With DFT-r2SCAN, we obtain for orthorhombic Ti3VCo2B4 (space group Cmmm) a formation energy of -0.78 eV/atom.

Calculations on Li2PtI6 (space group P-31m) with r2SCAN+rVV10 yield a formation energy of -0.58 eV/atom.

With DFT-r2SCAN, we obtain for orthorhombic TaNCl (space group Pmmn) a formation energy of -1.37 eV/atom.

With DFT-PBE, we obtain for rhombohedral AlTiO3 (space group R32) a formation energy of -2.84 eV/atom.

Calculations on orthorhombic NaPt2B2 (space group Fddd) with DFT-r2SCAN yield a formation energy of -0.34 eV/atom.

Calculations on monoclinic Eu2BS3Br (space group P2_1/m) with r2SCAN+rVV10 yield a formation energy of -1.75 eV/atom.

With DFT-r2SCAN, we obtain for orthorhombic Sc2P3 (space group Pmn2_1) a formation energy of -1.28 eV/atom.

Calculations on trigonal NbVCP (space group P-3m1) with DFT-r2SCAN yield a formation energy of -0.80 eV/atom.

With DFT-r2SCAN, we obtain for hexagonal LaRh6As4 (space group P-6m2) a formation energy of -0.76 eV/atom.

With DFT-r2SCAN, we obtain for hexagonal TbCo3B2 (space group P6/mmm) a formation energy of -0.42 eV/atom.

With DFT-PBE, we obtain for rhombohedral ScGaO3 (space group R3c) a formation energy of -2.62 eV/atom.

Calculations on orthorhombic YNi5P3 (space group Cmcm) with DFT-r2SCAN yield a formation energy of -0.83 eV/atom.

With DFT-r2SCAN, we obtain for trigonal Ni2Ag15O3 (space group P-3m1) a formation energy of -0.26 eV/atom.

Calculations on orthorhombic NbP2 (space group Cmc2_1) (spin-restricted) with DFT-r2SCAN yield a formation energy of -0.71 eV/atom.

With r2SCAN+rVV10, we obtain for trigonal Li3Pd4In4 (space group P3m1) a formation energy of -0.53 eV/atom.

Calculations on tetragonal Mn4TlP3 (space group P4/mmm) with DFT-r2SCAN yield a formation energy of -0.43 eV/atom.

Calculations on Ruddlesden–Popper Li2SrNb2O7 (space group I4/mmm) with DFT-r2SCAN yield a formation energy of -2.92 eV/atom.

Calculations on orthorhombic SrAl2UO6 (space group Pmn2_1) with DFT-r2SCAN yield a formation energy of -3.36 eV/atom.

Calculations on orthorhombic RbBaGaThTe5 (space group Cmc2_1) with r2SCAN+rVV10 yield a formation energy of -1.30 eV/atom.

With r2SCAN+rVV10, we obtain for rhombohedral KCuHg(CN)3 (space group R-3m) a formation energy of 0.12 eV/atom.

Calculations on LuW4B4 (space group Immm) with DFT-r2SCAN yield a formation energy of -0.43 eV/atom.

Calculations on tetragonal K2Au4S3 (space group I-42m) with DFT-r2SCAN yield a formation energy of -0.60 eV/atom.

Calculations on orthorhombic VOF (space group Pmn2_1) with r2SCANh yield a formation energy of -3.14 eV/atom.

With r2SCAN+U, we obtain for double perovskite Ca2FeWO6 a formation energy of -2.61 eV/atom.

With DFT-r2SCAN, we obtain for trigonal Th3RhIr2P3 (space group P-3m1) a formation energy of -1.41 eV/atom.

Calculations on monoclinic Mg2ZrCl2F6 (space group C2/m) with DFT-r2SCAN yield a formation energy of -3.43 eV/atom.

With DFT-r2SCAN, we obtain for MoOs3Si2 (space group P4/mmm) a formation energy of -0.26 eV/atom.

Calculations on AlAcSnBr8 (space group I-4) with optB86b-vdW yield a formation energy of -1.31 eV/atom.

Calculations on hexagonal Na5LiSbP (space group P-6m2) with DFT-r2SCAN yield a formation energy of -0.55 eV/atom.

With r2SCAN+U, we obtain for tetragonal Cs2CrI2Cl4 (space group I4/mmm) a formation energy of -1.47 eV/atom.

Calculations on monoclinic CuCrVO5 (space group C2/c) with DFT-r2SCAN yield a formation energy of -2.04 eV/atom.

With r2SCAN0, we obtain for trigonal K2LiScF6 (space group P-3m1) a formation energy of -3.61 eV/atom.